[r2SCAN] CuZnW₂O₈ [P1, triclinic]: rms displacement at 298 K (W, a) = 0.066 Å, rms displacement at 298 K (W, b) = 0.055 Å, rms displacement at 298 K (W, c) = 0.063 Å, rms displacement at 298 K (O, a) = 0.080 Å, rms displacement at 298 K (O, b) = 0.076 Å, rms displacement at 298 K (O, c) = 0.084 Å
[r²SCAN+rVV10] SrGeSe₂ [Pmc2₁, orthorhombic]: rms displacement at 298 K (Se, a) = 0.100 Å, rms displacement at 298 K (Se, b) = 0.105 Å, rms displacement at 298 K (Se, c) = 0.101 Å
[r²SCAN+U] Bi₂MgMnO₆ [R3, rhombohedral]: rms displacement at 298 K (O, c) = 0.081 Å, rms displacement at 298 K (O, perpendicular to c) = 0.084 Å
[r2SCAN] Ag₂BeSiS₄ [I4̄, tetragonal]: rms displacement at 298 K (Ag, c) = 0.165 Å, rms displacement at 298 K (Ag, perpendicular to c) = 0.147 Å, rms displacement at 298 K (Be, c) = 0.107 Å, rms displacement at 298 K (Be, perpendicular to c) = 0.105 Å, rms displacement at 298 K (Si, c) = 0.089 Å, rms displacement at 298 K (Si, perpendicular to c) = 0.087 Å
[r2SCAN] ZnGeAsP [Cc, monoclinic]: rms displacement at 298 K (As, a) = 0.082 Å, rms displacement at 298 K (As, b) = 0.082 Å, rms displacement at 298 K (As, c) = 0.085 Å, rms displacement at 298 K (P, a) = 0.083 Å, rms displacement at 298 K (P, b) = 0.083 Å, rms displacement at 298 K (P, c) = 0.081 Å
[r2SCAN] FeZr2S4 [Cm]: rms displacement at 298 K (Fe, a) = 0.079 Å, rms displacement at 298 K (Fe, b) = 0.081 Å, rms displacement at 298 K (Fe, c) = 0.086 Å, rms displacement at 298 K (Zr, a) = 0.083 Å, rms displacement at 298 K (Zr, b) = 0.075 Å, rms displacement at 298 K (Zr, c) = 0.077 Å
[r²SCAN+rVV10] AgTa₂F₁₂ [P1̄, triclinic]: rms displacement at 298 K (Ag, a) = 0.135 Å, rms displacement at 298 K (Ag, b) = 0.118 Å, rms displacement at 298 K (Ag, c) = 0.127 Å, rms displacement at 298 K (Ta, a) = 0.127 Å, rms displacement at 298 K (Ta, b) = 0.119 Å, rms displacement at 298 K (Ta, c) = 0.122 Å
[r²SCAN+U] TiV₂MoO₆ [R3, rhombohedral]: rms displacement at 298 K (Ti, c) = 0.067 Å, rms displacement at 298 K (Ti, perpendicular to c) = 0.065 Å, rms displacement at 298 K (V, c) = 0.063 Å, rms displacement at 298 K (V, perpendicular to c) = 0.065 Å, rms displacement at 298 K (Mo, c) = 0.056 Å, rms displacement at 298 K (Mo, perpendicular to c) = 0.059 Å
[r²SCAN+U] La₂NiRuO₆ [P2₁/c, monoclinic]: rms displacement at 298 K (Ru, a) = 0.057 Å, rms displacement at 298 K (Ru, b) = 0.060 Å, rms displacement at 298 K (Ru, c) = 0.057 Å, rms displacement at 298 K (O, a) = 0.083 Å, rms displacement at 298 K (O, b) = 0.091 Å, rms displacement at 298 K (O, c) = 0.085 Å
[r2SCAN] LiLa2IrO6 [P21/c]: rms displacement at 298 K (Li, a) = 0.120 Å, rms displacement at 298 K (Li, b) = 0.118 Å, rms displacement at 298 K (Li, c) = 0.111 Å, rms displacement at 298 K (La, a) = 0.082 Å, rms displacement at 298 K (La, b) = 0.083 Å, rms displacement at 298 K (La, c) = 0.079 Å
[r2SCAN] AgSc(SeO₄)₂ [C2/m, monoclinic]: rms displacement at 298 K (Se, a) = 0.107 Å, rms displacement at 298 K (Se, b) = 0.084 Å, rms displacement at 298 K (Se, c) = 0.111 Å, rms displacement at 298 K (O, a) = 0.144 Å, rms displacement at 298 K (O, b) = 0.132 Å, rms displacement at 298 K (O, c) = 0.141 Å
[r²SCAN+rVV10] BaAg₂GeSe₄ [I222, orthorhombic]: rms displacement at 298 K (Ag, a) = 0.144 Å, rms displacement at 298 K (Ag, b) = 0.179 Å, rms displacement at 298 K (Ag, c) = 0.202 Å, rms displacement at 298 K (Ba, a) = 0.131 Å, rms displacement at 298 K (Ba, b) = 0.119 Å, rms displacement at 298 K (Ba, c) = 0.109 Å
[r²SCAN+rVV10] AgCuHgGeSe₄ [I4̄, tetragonal]: rms displacement at 298 K (Ag, c) = 0.213 Å, rms displacement at 298 K (Ag, perpendicular to c) = 0.180 Å, rms displacement at 298 K (Cu, c) = 0.154 Å, rms displacement at 298 K (Cu, perpendicular to c) = 0.156 Å, rms displacement at 298 K (Hg, c) = 0.187 Å, rms displacement at 298 K (Hg, perpendicular to c) = 0.175 Å
[r²SCAN+rVV10] Zn₂Sn₂SbAs₃ [C2, monoclinic]: rms displacement at 298 K (Zn, a) = 0.114 Å, rms displacement at 298 K (Zn, b) = 0.116 Å, rms displacement at 298 K (Zn, c) = 0.115 Å, rms displacement at 298 K (Sn, a) = 0.098 Å, rms displacement at 298 K (Sn, b) = 0.101 Å, rms displacement at 298 K (Sn, c) = 0.101 Å
[r²SCAN+U+rVV10] Bi₃Mn₄O₁₂(NO₃) [P312, trigonal]: rms displacement at 298 K (O, c) = 0.137 Å, rms displacement at 298 K (O, perpendicular to c) = 0.095 Å
[r²SCAN+rVV10] Cd₃Zn₂TeSe₄ [Imm2, orthorhombic]: rms displacement at 298 K (Cd, a) = 0.150 Å, rms displacement at 298 K (Cd, b) = 0.141 Å, rms displacement at 298 K (Cd, c) = 0.156 Å, rms displacement at 298 K (Zn, a) = 0.127 Å, rms displacement at 298 K (Zn, b) = 0.125 Å, rms displacement at 298 K (Zn, c) = 0.126 Å